Computed values

We ran r²SCAN on Cs3Ag2Cl2Br3 (I4/mmm) and found that its frequency of the lowest Γ-point optical mode (negative values denote imaginary frequencies) is 15.91 cm⁻¹, its ε∞ (isotropic average) is 2.884, its long-wavelength refractive index n∞ averaged over polarisation directions is 1.698 and its birefringence Δn (ne − no) is -0.033.